Y<sub>3</sub>Co<sub>2</sub>Ni (P4/mmm, #123), (110) surface, 4.7 Å film | DFT-HSE06 | magnetic moment per atom: 0.3 μB per atom
Fe2CoNi4 (I4/mmm), (110) surface, 3.5 Å film | DFT-PBEsol | magnetic moment per atom: 1.5 μB per atom
PdFe<sub>2</sub>Cu<sub>2</sub>Ni<sub>2</sub> (P-1, #2) | DFT (LDA) | magnetic moment per atom: 1.0 μB per atom
Rb<sub>2</sub>OsCl<sub>4</sub>Br<sub>2</sub> (I4/mmm, #139), (101) surface, 11.6 Å film | DFT-HSE06 | magnetic moment per atom: 0.2 μB per atom
RuCo3 (P-6m2), (11-20) surface, 7.7 Å film | optPBE-vdW | magnetic moment per atom: 1.2 μB per atom
Mn<sub>2</sub>Ga<sub>5</sub> (P4/mbm, #127), (100) surface, 4.3 Å film | DFT-HSE06 | magnetic moment per atom: 1.2 μB per atom
FePt<sub>2</sub>, (10-10) surface slab, about 13 Å thick, with Ru for the outermost Fe | DFT-HSE06 | magnetic moment per atom: 1.3 μB per atom
Fe<sub>5</sub>As<sub>4</sub> (Imm2, #44) | DFT-r2SCAN | magnetic moment per atom: 1.4 μB per atom
W<sub>2</sub>Mo, (101) surface slab, about 12 Å thick ({310} on the underlying cubic axes), with Cr for the outermost W | DFT-PBEsol | magnetic moment per atom: 0.3 μB per atom
L10 CoNi (P4/mmm, #123) | DFT-PBEsol | magnetic moment per atom: 1.2 μB per atom; vs measured: CoNi (Fm-3m): saturation moment per atom 1.2 μB (extrapolated to 0 K and infinite field, magnetic induction)
MnFe2Ni (I4/mmm) | DFT-r2SCAN | magnetic moment per atom: 2.3 μB per atom
CoPt<sub>4</sub>Ni (P4/mmm, #123), (110) surface, 5.7 Å film | DFT-r2SCAN | magnetic moment per atom: 0.8 μB per atom
PtNi3 (R-3m), (10-10) surface, 6.8 Å film | DFT (LDA) | magnetic moment per atom: 0.6 μB per atom
Rh<sub>3</sub>Co<sub>7</sub> (Amm2, #38), (110) surface, 7.8 Å film | DFT-PBEsol | magnetic moment per atom: 1.5 μB per atom
Sc<sub>3</sub>CoIn<sub>2</sub> (P4/mmm, #123), (110) surface, 9.0 Å film | vdW-DF2 | magnetic moment per atom: 0.0 μB per atom
NiGaO<sub>3</sub> (R-3, #148), (100) surface, 8.2 Å film | DFT-r2SCAN | magnetic moment per atom: 0.2 μB per atom
MnPt<sub>7</sub>Ge<sub>2</sub> (I4/mmm, #139), (100) surface, 5.9 Å film | DFT-PBEsol | magnetic moment per atom: 0.4 μB per atom
Pt2PdNi3 (P3m1), (11-20) surface, 4.0 Å film | WC | magnetic moment per atom: 0.6 μB per atom
CsNiI3 (P63/mmc), (10-10) surface, 6.8 Å film | DFT-HSE06 (remark: not the ground state) | magnetic moment per atom: 0.4 μB per atom
VSnS<sub>4</sub> (P2/c, #13) | HSE06+D3(BJ) | magnetic moment per atom: 0.2 μB per atom
EuIr<sub>2</sub> (Fd-3m, #227) | WC | magnetic moment per atom: 2.1 μB per atom
VPt<sub>2</sub>S<sub>4</sub>Te<sub>2</sub> (C2/m, #12), two-dimensional (2D) nanosheet, 2 layers | r²SCAN+D3(BJ) | magnetic moment per atom: 0.1 μB per atom
FePt (C2/m, #12), (100) surface, 4.3 Å film | PBEsol+SOC | magnetic moment per atom: 1.7 μB per atom
Fe<sub>2</sub>P<sub>2</sub>O<sub>7</sub> (P2<sub>1</sub>/c, #14), (010) surface, 9.8 Å film | DFT-HSE06 | magnetic moment per atom: 0.7 μB per atom
Co2Pt (C2/m), (100) surface, 11.6 Å film | HSEsol | magnetic moment per atom: 1.6 μB per atom
VBiO<sub>3</sub> (Pnma, #62), (100) surface, 11.2 Å film | r²SCAN+rVV10 | magnetic moment per atom: 0.4 μB per atom
perovskite YCrO<sub>3</sub>, (001) surface, 10.4 Å film | PBEsol+U (remark: not the ground state) | magnetic moment per atom: 0.6 μB per atom
HfTa<sub>2</sub>Mn<sub>3</sub>, (110) surface slab, about 9 Å thick | EV93 | magnetic moment per atom: 0.4 μB per atom
Rb<sub>2</sub>CrCl<sub>4</sub> (I4/mmm, #139) | DFT-PBEsol | magnetic moment per atom: 0.6 μB per atom
Mn3Fe2Co2 (R-3m), (11-20) surface, 3.6 Å film | HISS | magnetic moment per atom: 3.0 μB per atom
Fe<sub>3</sub>Co<sub>2</sub>Ga (C2/m, #12) | DFT-PBEsol | magnetic moment per atom: 1.7 μB per atom
KGdTe<sub>2</sub> (R-3m, #166), (11-20) surface, 8.9 Å film | HSE12 | magnetic moment per atom: 1.8 μB per atom